Computed values

crystal; space group; system; theory; result
dipotassium sodium hexafluoroaluminate; Fm-3m; +0.75% biaxial strain in the (111) plane; MACE-MPA-0+D3(BJ) (machine-learned potential); "strain energy 0.431 meV/atom; avg. in-plane stress (+ = tension) 0.668 GPa"
CdZn3O4; R3m; -1.5% biaxial strain in the (0001) plane; MACE-MPA-0+D3(BJ) (machine-learned potential); "strain energy 3.506 meV/atom; avg. in-plane stress (+ = tension) -2.887 GPa"
Hg4Se3S; P-43m; -1.2% biaxial strain in the (001) plane; Stillinger-Weber (force field); "strain energy 1.664 meV/atom; avg. in-plane stress (+ = tension) -0.815 GPa"
PdNi3; Cmmm; -3.6% biaxial strain in the (100) plane, other dimensions held; MEAM (force field); "strain energy 48.64 meV/atom; avg. in-plane stress (+ = tension) -19.68 GPa"
Ge8Se3Te5; Cm; +3% biaxial strain in the (001) plane, other dimensions held; PET-OMAD-S (machine-learned potential); "strain energy 11.67 meV/atom; avg. in-plane stress (+ = tension) 2.339 GPa"
WMoO6; P21/m; -1.5% biaxial strain in the (001) plane; rev-vdW-DF2; "strain energy 5.843 meV/atom; avg. in-plane stress (+ = tension) -4.876 GPa"
antimony telluride; -; sheet, +3% biaxial strain in its plane; PET-MAD-S 1.6+D3(BJ) (machine-learned potential); "strain energy 11.97 meV/atom; mean normal membrane stress (tension positive) 1.968 N/m"
Sn3GeSi8; Cm; +1% uniaxial strain along [010]; PET-OMAD-S (machine-learned potential); "strain energy 0.690 meV/atom; uniaxial tensile stress (negative in compression) 0.942 GPa"